r2SCAN run on indium aluminum antimonide InAl4Sb5 (space group I-4m2, no. 119), (100) slab, 6.6 Å thick layer finished: ionization potential = 5.00 eV
HSE12s run on Sr2InSn intermetallic (space group Fm-3m, no. 225) finished: density of states within about 0.4 eV of the Fermi energy = 0.536 states/eV per atom
PBEsol run on Ta3Nb9Cr4 intermetallic (space group Pm-3m, no. 221) finished: E_form = 0.10 eV/atom
HSE06 run on AuAg4 (space group R-3m), (10-11) surface, 7.4 Å film finished: calculated band-gap energy = 0.00 eV
PBEsol run on cadmium zinc selenide Cd4ZnSe5 (space group I-4, no. 82) finished: E_form = -0.58 eV/atom
HSE06 run on zirconium tantalum aluminum carbide ZrTa2AlC2 (space group P63/mmc, no. 194), Vac_C^× center, 48-atom supercell, elemental reference states (remark: doubtful: it includes the strain energy of another functional's geometry) finished: formation enthalpy = 2.35 eV
PBEsol run on CrHfCN (space group Cm, no. 8), Vac_Cr^× center, 32-atom simulation cell (remark: doubtful: the moment doesn't fit the electron count, so bands are partly filled on this k-mesh) finished: total magnetic moment per cell = 2.798 Bohr magnetons, highest spin moment of any atom = 1.822 Bohr magnetons
r2SCAN run on CoNi5Al9 intermetallic (space group R3, no. 146) finished: mass per unit volume = 4.896 g/cm3, mean nearest-neighbour distance = 2.413 Å, unit cell dimension a = 6.922 Å, lattice constant c = 14.60 Å, average bond length from Co to its 11 closest atoms = 2.512 Å, average bond length from Ni to its 11 closest atoms = 2.529 Å
PBEsol run on YRu2GeSi, (100) film, about 8 Å thick, with Fe for the outermost Ru finished: mean nearest-neighbour distance = 2.430 Å, z_max − z_min of the atomic positions = 6.460 Å, shortest interatomic distance between a substituted site and the remainder of the film = 2.244 Å
r2SCAN run on scandium vanadium aluminum oxide ScV2AlO6 (space group R3, no. 146), Zn_Al center, 1/4 substitution finished: spin polarization P close to the Fermi level = 100 %, total magnetic moment per cell = 15 Bohr magnetons
HSE06 run on ScSbO4 (space group P21/c, no. 14) finished: median optical transition energy = 10.23 eV
r2SCAN run on indium gallium aluminum arsenide InGa5Al2As8 (space group R3m, no. 160), Vac_As^× center (site 5 of 8), 48-atom simulation cell finished: calculated energy gap between occupied and unoccupied states = 0.000 eV
HLE16 run on Zr2N2O (space group I4/mmm, no. 139), (100) slab, 10.0 Å thick layer finished: ionization potential = 5.67 eV
HSE06+D3(BJ) run on Sb3Se4 (space group R-3m), Br substituting for Se (3-fold site), 1 in 16 finished: density of states within about 0.4 eV of the Fermi energy = 0.343 states/eV per atom
r2SCAN run on yttrium gallium aluminum nitride YGaAl2N4 (space group Pm, no. 6), Vac_N^× center (next to 3 Al), 32-atom supercell, elemental reference states finished: formation enthalpy = 4.82 eV
HSE06 run on orthorhombic BaSi2 (space group Pnma, no. 62), Fe_Si center (site 1 of 3), 1/32 substitution finished: energy of substitution = 2.27 eV
vdW-DF2 run on γ-TiAl (space group P4/mmm, no. 123), Ru_Ti center, 1/16 substitution (remark: doubtful: it includes the strain energy of another functional's geometry) finished: energy of substitution = 0.00 eV
r2SCAN run on Ga6PAs2Sb3 (space group P3m1), neutral H interstitial, 36-atom cell finished: maximum change in position of a host atom = 0.480 Å
PET-OMAD-S (machine-learned potential) run on titanium tantalum carbide Ti4Ta2C5 (space group C2/m, no. 12) (remark: without LO-TO splitting) finished: highest optical phonon frequency at Γ = 802 cm-1
r2SCAN-L run on magnesium hafnium tin oxide Mg2HfSnO6 (space group R3, no. 146), Lu_Hf center, 1/4 substitution (remark: doubtful: it includes the strain energy of another functional's geometry) finished: energy of substitution = 3.15 eV
HSE06 run on MgPb2S2Se (space group P3m1) finished: calculated largest eigenvalue gap in the neighborhood of the Fermi level = 0.963 eV, calculated energy gap between occupied and unoccupied states = 0.963 eV
SCAN+rVV10 run on Al3AsSb2 (space group I-4m2, no. 119), Ge_As center, 1/9 substitution finished: calculated largest eigenvalue gap in the neighborhood of the Fermi level = 1.074 eV, calculated energy gap between occupied and unoccupied states = 0.000 eV
r2SCAN+D3(BJ) run on strontium lanthanum platinum phosphide SrLaPt2P2 (space group P63/mmc, no. 194), P_Pt^× center, 36-atom simulation cell finished: density of states within about 0.4 eV of the Fermi energy = 0.303 states/eV per atom
HSE06 run on AgNCO (space group R-3), As substituting for N, 1 in 12 finished: energy of substitution = 2.17 eV
r2SCAN run on magnesium indium chloride MgInCl3 (space group Pm-3m, no. 221), Vac_Cl^× center, 40-atom simulation cell finished: avg. 1NN radial relaxation around the defect (+ outward, − inward) = 0.100 Å, maximum change in position of a host atom = 0.244 Å
GAM run on Hf2Zr2CN (space group Cmmm, no. 65), (100) slab, 3.8 Å thick layer (remark: doubtful: it includes the strain energy of another functional's geometry) finished: surface energy per unit area = 2.32 J/m²
LDA run on Nb3Au intermetallic (space group Pm-3n, no. 223), Nb-site vanadium, 16.7% V doping finished: density of states within about 0.4 eV of the Fermi energy = 1.218 states/eV per atom, spin polarization P close to the Fermi level = 4.11 %, total magnetic moment per cell = 1.154 Bohr magnetons, highest spin moment of any atom = 0.644 Bohr magnetons
HSE06 run on FeIr2Pt intermetallic, (100)-oriented film, ~8 Å thick, outermost Fe replaced by Mn finished: calculated band-gap energy = 0.00 eV
LDA run on CrAl intermetallic (space group Pnma, no. 62), Vac_Cr^× center (next to 8 Al and 6 Cr), 32-atom cell, Al-rich growth conditions (remark: doubtful: it includes the strain energy of another functional's geometry) finished: formation enthalpy = 0.74 eV
PBEsol run on IrNi6Cu5 intermetallic (space group Immm, no. 71) finished: E_form = 0.05 eV/atom
PBEsol run on WMoPd4 intermetallic (space group P4/mmm, no. 123), (101) slab, 10.6 Å thick layer finished: density of states within about 0.2 eV of the Fermi energy = 0.771 states/eV per atom
PBEsol run on BaPdSn intermetallic (space group P213, no. 198) finished: E_form = -0.75 eV/atom